{"formula": "amorphous In-Ga-Zn oxide (In:Ga:Zn = 3:1:1)", "case": "O atom (bonded to 1 In, 1 Ga and 2 Zn; to 1 In, 1 Ga and 1 Zn without the defect; 2.37 Å from the defect) at an O vacancy holding one H (charge +1; as H on metal; the missing O was bonded to 2 In, 1 Ga and 1 Zn; nearest metals Ga at 1.8 Å, Zn at 2.3 Å, In at 2.6 Å, In at 2.9 Å and In at 3.1 Å)", "xc": "HSE06 on r2SCAN geometries", "remark": "such values missed their lab check; a learned potential made the glass", "quadrupole coupling C_Q of ¹⁷O [MHz]": 3.43}
{"formula": "amorphous gallium-zinc oxide (5:1 Ga:Zn)", "case": "O atom (bonded to 3 Ga at 1.82 to 2.11 Å), defect-free quenched configuration #5", "xc": "LAK on r2SCAN geometries", "remark": "such values missed their lab check; a learned potential made the glass", "quadrupole coupling C_Q of ¹⁷O [MHz]": 3.22}